Simulation summary

ZrTi5C6 (space group No. 12), C-site N (site 1 of 2), 1 in 18 / DFT-PBEsol / substitution energy -2.30 eV
BaTiO3 (space group C2221), Ca substituting for Ba (site 1 of 2), 1 in 6 / MACE-MPA-0 (machine-learned potential) / substitution energy 0.28 eV
wurtz-stannite Ag2CdSiS4, S-site O (site 1 of 3), 1 in 16 / r2SCAN+D3(BJ) / substitution energy -1.53 eV
CoNiSi (space group No. 62), Co-site Mo, 1 in 8 / DFT-PBEsol / substitution energy 1.13 eV